DFT results

We ran RPBE ΔSCF on r2SCAN+rVV10 geometries on a surface Mo atom (bonded to 10 Mo, and to Cl of the adsorbate; level with the adsorbate-free surface's top heavy atom; one of 2 alike) beside reacted MoO2Cl2 (split into ClMo (on Mo), 2 × O (on Mo) and Cl (on Mo)) on clean Mo(110) surface (coverage 0.89 per nm²) (remark: its lab check passed, but had no case like this; other products may be lower) and found that its Fermi-referenced Mo 3d5/2 XPS binding energy calibrated to a single measured peak is 227.64 eV and its Mo 3d5/2 binding energy shift relative to the substrate peak is -0.26 eV.